First-principles data

- Mg4Se7O in R3, #146: r2SCAN meta-GGA CBM effective mass 0.62 m₀
- Cs2K2AuCl3 in P4/mmm, #123: r²SCAN+SOC (remark: doubtful) CBM effective mass 1.21 m₀